The reaction O-[C5H10F3Si]* + MoO2Cl2 → O-MoOCl2(O[C5H10F3Si])* at a full inhibitor layer of (dimethylamino)dimethyl(3,3,3-trifluoropropyl)silane (bound by SiMe2(C2H4CF3)(NMe2) + H* → SiC5H10F3* + C2H7N; 2.1 per nm²) on amorphous SiO2 with 4.1 OH/nm² (A = 1.45 nm², P = 10 Pa) was studied in transition-state theory on ωB97M-V//r2SCAN+rVV10 (remark: not checked against measurements; an unconfirmed saddle; one patch of a glass that a learned potential made; the product can fall back, so it assumes a further step that takes 1 s; the slab has a lower form; with estimated vibrations), where its log10(r_net / s⁻¹) per site at 250 °C, competing reactions neglected equals -14.4, its log10(r_net / s⁻¹) per site at 400 °C, competing reactions neglected equals -12.4 and its log10(r_net / s⁻¹) per site at 550 °C, competing reactions neglected equals -12.7.

H2 adsorbed on Si(100)-(2×1), with one H on each dimer atom, carrying the product of Ru(PhEt)(Et-chd) → Ru(PhEt)* + Et-chd (A = 1.18 nm², P = 10 Pa) was studied in transition-state theory on ωB97M-V//r2SCAN+rVV10 (remark: not checked against measurements; the precursor's own reaction is doubtful), where its log₁₀ of the equilibrium fractional surface coverage of the undissociated molecule at 250 °C, reactions excluded equals -7.0.

(1-ethyl-1,4-cyclohexadiene)(ethylbenzene)ruthenium adsorbed on bare C54-TiSi2(001) (1.57 nm² cell) was studied in transition-state theory on optB88-vdW//r2SCAN+rVV10 (remark: not checked against measurements; the adsorbed molecule has a nearly broken bond; the slab has a lower form), where its Arrhenius E_des for intact molecular desorption at 250 °C equals 3.33 eV, its log10 of the molecular desorption rate constant in s⁻¹ at 150 °C equals -21.8, its log10 of the molecular desorption rate constant in s⁻¹ at 250 °C equals -14.2, its log10 of the molecular desorption rate constant in s⁻¹ at 350 °C equals -9.0 and its log10 of the molecular desorption rate constant in s⁻¹ at 450 °C equals -5.3.

The reaction Ru(tmm)(CO)3 → Ru(tmm)(CO)2* + CO* (Ru(tmm)(CO)3 = tricarbonyl(trimethylenemethane)ruthenium) at a full inhibitor layer of CF3COOH (bound by CF3COOH → C2O2F3* + ½ H2; 6.1 per nm²) on bare (111) face of copper (A = 1.48 nm², P = 10 Pa) was studied in transition-state theory on r2SCAN+rVV10 (remark: not checked against measurements; a surface atom is drawn up, over an unknown barrier; an unconfirmed saddle; with estimated vibrations), where its log10 of the attempt frequency for reaction from the adsorbed state in s⁻¹ at 250 °C equals 12.6 and its log10 of the first-order rate constant for reaction of the adsorbed species, in s⁻¹, at 250 °C equals -8.7.

Within transition-state theory on HSE06-D3(BJ)//r2SCAN+rVV10, the reaction Ru(tmm)(CO)3 → Ru(tmm)(CO)2* + CO (Ru(tmm)(CO)3 = tricarbonyl(trimethylenemethane)ruthenium) at a full inhibitor layer of butanethiol (bound by BuSH + F* → C4H9S* + HF; 4.2 per nm²) on amorphous HfO2 with 6.7 × 10¹⁴ F atoms/cm² (A = 1.19 nm², P = 10 Pa) (remark: not checked against measurements; a higher saddle may lie on the way; a surface atom is drawn up, over an unknown barrier; an unconfirmed saddle; one patch of a glass that a learned potential made; the slab has a lower form; with estimated vibrations) is found to have a log10(r_net / s⁻¹) per site at 150 °C, competing reactions neglected of -30.9, a log10(r_net / s⁻¹) per site at 250 °C, competing reactions neglected of -25.2 and a log10(r_net / s⁻¹) per site at 350 °C, competing reactions neglected of -21.3.

HfCl4 adsorbed on a full inhibitor layer of aniline (bound by aniline → aniline*; 0.9 per nm²) on amorphous Al2O3 with 7.2 × 10¹⁴ F atoms/cm² (A = 1.11 nm², P = 10 Pa) was studied in transition-state theory on optB88-vdW//r2SCAN+rVV10 (remark: not checked against measurements; one patch of a glass that a learned potential made; the slab has a lower form; with estimated vibrations), where its log₁₀ of the equilibrium fractional surface coverage of the undissociated molecule at 250 °C, reactions excluded equals -1.6.

The reaction HfCp2Me2 → C12H15Hf* + H* (by C-H scission; HfCp2Me2 = bis(cyclopentadienyl)dimethylhafnium) at a full inhibitor layer of (dimethylamino)trimethylsilane (bound by SiMe3(NMe2) → SiC5H14N* + ½ H2; 1.9 per nm²), less one molecule per cell, on bare (0001) face of ruthenium (A = 1.57 nm², P = 10 Pa) was studied in transition-state theory on rev-vdW-DF2//r2SCAN+rVV10 (remark: not checked against measurements; an unconfirmed saddle; no path to this product was searched; the inhibitors move aside, over an unknown barrier; with estimated vibrations), where its log10(r_net / s⁻¹) per site at 150 °C, competing reactions neglected equals 4.1, its log10(r_net / s⁻¹) per site at 250 °C, competing reactions neglected equals 4.1 and its log10(r_net / s⁻¹) per site at 350 °C, competing reactions neglected equals 4.1.

Within transition-state theory on ωB97M-V//r2SCAN+rVV10, the reaction N-[C6H12BO2]* + HfCl4 → N-HfCl3* + [C6H12BO2]Cl at a full inhibitor layer of pinacolborane (bound by HBpin + H* → BC6H12O2* + H2; 1.7 per nm²) on NH2/NH-terminated amorphous Si3N4 (4.3 NH2/nm², 4.3 NH/nm²) (A = 1.16 nm², P = 10 Pa) (remark: not checked against measurements; an unconfirmed saddle; its edge-sharing tetrahedra may be unusually reactive; one patch of a glass that a learned potential made; the slab has a lower form; with estimated vibrations) is found to have a log10 of the first-order rate constant for reaction of the adsorbed species, in s⁻¹, at 250 °C of -4.2.

Tricarbonyl(trimethylenemethane)ruthenium adsorbed on a full inhibitor layer of (dimethylamino)dimethyl(octyl)silane (bound by SiMe2(nOct)(NMe2) → SiC12H28N* + ½ H2; 1.1 per nm²) on clean (100)-oriented TiN surface (1.78 nm² supercell) was studied in rev-vdW-DF2//r2SCAN+rVV10 (remark: not checked against measurements), where its molecular ΔE_ads (negative for binding) equals -0.43 eV.

Hf(NO3)4 adsorbed on a full inhibitor layer of butanethiol (bound by BuSH → C4H9S* + ½ H2; 6.1 per nm²) on bare (110) face of tungsten (A = 1.48 nm², P = 10 Pa) was studied in transition-state theory on r2SCAN+rVV10 (remark: not checked against measurements; the adsorbed precursor is ionized, so this holds only at about one per cell; with estimated vibrations), where its log₁₀ of the equilibrium fractional surface coverage of the undissociated molecule at 250 °C, reactions excluded equals -6.5.

Within transition-state theory on r2SCAN+rVV10, the reaction [C6H5N]H* + InCp → [C6H5N]In* + CpH (InCp = (cyclopentadienyl)indium) at a full inhibitor layer of aniline (bound by aniline → C6H6N* + ½ H2; 2.6 per nm²) on bare Mo(110) (1.54 nm² cell, gas at 10 Pa) (remark: not checked against measurements; an unconfirmed saddle; with estimated vibrations) is found to have a log10(r_net / s⁻¹) per site at 150 °C, competing reactions neglected of -12.4, a log10(r_net / s⁻¹) per site at 250 °C, competing reactions neglected of -10.0 and a log10(r_net / s⁻¹) per site at 350 °C, competing reactions neglected of -8.4.

Within rev-vdW-DF2//r2SCAN+rVV10, the reaction O-H* + MoCl5 → O-MoCl4* + HCl at a full inhibitor layer of pyridine (bound by pyridine → C5H4N* + H*; 2.0 per nm²) on a-MoO3 surface (4.1 OH nm⁻²) representing the native oxide of molybdenum (1.46 nm² supercell) (remark: not checked against measurements; a structure isn't fully relaxed; one patch of a glass that a learned potential made) is found to have a ΔE, separated reactants → separated products of -1.05 eV.

Within r2SCAN+rVV10, the reaction Ru(tmm)(CO)3 → RuC7H6O3* (in which the surface's O-H bond parts; Ru(tmm)(CO)3 = tricarbonyl(trimethylenemethane)ruthenium) at a full inhibitor layer of (dimethylamino)trimethylsilane (bound by SiMe3(NMe2) + H* → SiC3H9* + C2H7N; 2.8 per nm²), less one molecule per cell, on hydroxylated wurtzite ZnO(0001), with 5.6 bridging OH per nm² (1.44 nm² cell) (remark: not checked against measurements; the polar slab has an unscreened field) is found to have a ΔE‡ relative to the separated reactants of -0.11 eV and an ETS − EIS, with the adsorbed state as initial state (IS) of 0.75 eV.

The reaction Ge-H* + MoF6 → Ge-MoF5* + HF on Ge(100)-(2×1), with one H on each dimer atom (1.28 nm² cell, gas at 10 Pa) was studied in transition-state theory on r2SCAN+rVV10 (remark: this method missed its lab check on sticking probabilities; an electron probably moves on adsorption; the path was followed in a higher electronic state; with estimated vibrations), where its log10 of the attempt frequency for reaction from the adsorbed state in s⁻¹ at 250 °C equals 11.0 and its log10 of the first-order rate constant for reaction of the adsorbed species, in s⁻¹, at 250 °C equals -3.1.

The reaction RuCpEt(CO)2 → C9H9O2Ru* + H* (by C-H scission; RuCpEt(CO)2 = dicarbonyl(cyclopentadienyl)(ethyl)ruthenium) on OH-terminated wz-CoO(0001), 5.7 bridge-bonded OH per nm², a model for cobalt's native oxide (1.40 nm² supercell) was studied in HSE06-D3(BJ)//r2SCAN+rVV10 (remark: r2SCAN+rVV10 missed its lab check on barriers; a lower path may exist), where its ETS − EIS, with the adsorbed state as initial state (IS) equals 1.24 eV and its ΔE‡ relative to the separated reactants equals 0.42 eV.